Simulation summary

[RPBE//r2SCAN+rVV10] bare wz-ZnO(10-10), reaction Zn* + 2 HCl(g) + 2 N2H4(g) → Zn vacancy holding 2 H + ZnCl2(N2H4)2(g) at a top Zn atom (originally bonded to 3 O), 1.34 nm^2 surface supercell (remark: not checked against measurements; the last uptake includes an O atom's return to its site): energy change of the overall reaction per etched atom = -2.84 eV
[ωB97X-D3(BJ)] gaseous RuI2(CO), name: carbonyldiiodoruthenium: Hirshfeld charge of the ruthenium atom = 0.39 e, Hirshfeld atomic charge of each I = -0.19 e, charge on the carbonyl ligand from Hirshfeld population analysis = -0.02 e, spin population (Hirshfeld) of the ruthenium atom = 1.72, Hirshfeld spin density on each iodine atom = 0.15, Hirshfeld spin density on the CO ligand = -0.03
[PBE0-D3(BJ)//ωB97X-D3(BJ)] the gas-phase dissociative ionization e⁻ + MoBr2(CO)2 → MoBr(CO)2 + Br⁺ + 2 e⁻ (remark: not checked against measurements; a ground state's spin is unsure): thermochemical reaction threshold ΔE(0 K) = 15.23 eV
[CCSD(T)//ωB97X-D3(BJ)] gas-phase dissociative electron attachment e⁻ + BCl2(NHMe) → BCl2 + NHMe⁻ (remark: not checked against measurements): thermochemical reaction threshold ΔE(0 K) = 5.17 eV
[ωB97M-V//ωB97X-D3(BJ)] gaseous Mo(CNMe)⁺, cation of: (methyl isocyanide)molybdenum: spin multiplicity of the ground state = 6
[optB88-vdW//rev-vdW-DF2] CH3C(CH2)NH2 adsorbed on the Si-terminated NiSi2(111) surface (remark: the same calculation in rev-vdW-DF2 missed its lab check): E_ads (negative if bound) = -1.15 eV, formation energy relative to CH4(g), NH3(g) and H2(g) = 2.07 eV
[ωB97M-V//ωB97X-D3(BJ)] the gas-phase dissociative ionization e⁻ + SnMeEt → SnMe + C2H5⁺ + 2 e⁻ (remark: not checked against measurements): thermochemical reaction threshold ΔE(0 K) = 10.15 eV
[RPBE] Co [Fm-3m], Au on Co's site (remark: this method missed its lab check): change in defect formation energy at -1.5% volumetric strain under hydrostatic deformation = 138 meV, change in defect formation energy at +1.5% volumetric strain under hydrostatic deformation = -131 meV, change in defect formation energy at -2% biaxial strain in the (111) plane = 283 meV, change in defect formation energy at +2% biaxial strain in the (111) plane = -242 meV, ΔE_f at -1% strain under uniaxial stress along [100] = 24 meV, ΔE_f at +1% strain under uniaxial stress along [100] = -24 meV